Computed values

[PBEsol on HSE06 geometries] HfZrO4 [Pc], W on Hf's site next to a vacancy of O, polar orthorhombic phase, Hf and Zr in alternate (001) planes, charge +3, spin 1/2, on the O site with 2 Hf and 2 Zr at a mean 2.19 Å, about C1 symmetry, nucleus: W with 6 O at 1.81 to 2.13 Å, part of the defect and with the most spin (remark: transition-metal guests' couplings missed their lab check; the orbital term is left out, and may be large; the isotropic part lacks core polarization): axial part b of the tungsten-183 hyperfine interaction (A∥ = a_iso + 2b) = -31.7 MHz
[DD-PBE0 on HSE06 geometries] monoclinic HfO2 [P21/c], La on Hf's site next to W on Hf's site, charge -1, spin 1, about C1 symmetry, nucleus: W with 7 O at 1.97 to 2.21 Å, part of the defect and with the most spin (remark: transition-metal guests' couplings missed their lab check; the orbital term is left out, and may be large; the isotropic part lacks core polarization): axial part b of the tungsten-183 hyperfine interaction (A∥ = a_iso + 2b) = -9.85 MHz
[DD-PBE0 on HSE06 geometries] monoclinic InGaZnO4 [P2/m, No. 10], Li atom occupying a Zn lattice site complexed with a W atom occupying an In lattice site, Ga and Zn ordered in rows, charge +1, spin 1/2, on the In site with 6 O at a mean 2.19 Å, about C1 symmetry, nucleus: W with 6 O at 1.85 to 2.08 Å, part of the defect and with the most spin (remark: transition-metal guests' couplings missed their lab check; sensitive to the k-mesh; the orbital term is left out, and may be large; the isotropic part lacks core polarization): axial part b of the tungsten-183 hyperfine interaction (A∥ = a_iso + 2b) = -33.9 MHz
[r2SCAN on HSE06 geometries] β-Ga2O3, W atom occupying a Ga lattice site, charge 0, spin 3/2, on the Ga site with 6 O at a mean 2.00 Å, about Cs symmetry, nucleus: W with 6 O at 2.07 to 2.14 Å, part of the defect and with the most spin (remark: transition-metal guests' couplings missed their lab check; the orbital term is left out, and may be large; the isotropic part lacks core polarization; in a test radical the isotropic part was over 25% off the all-electron value): axial part b of the tungsten-183 hyperfine interaction (A∥ = a_iso + 2b) = 0.92 MHz